First-principles data

compound	space group	functional	mean atomic volume [Å³/atom]
Al1 Ga2 N3	P-3m1, No. 164	PBE	9.3
Al2PAs	P3m1	r2SCAN	21.7